Calculated properties

r2SCAN+rVV10 predicts that Sr9O7 [P-3m1] has an average volume per atom of 20.5 A^3/atom.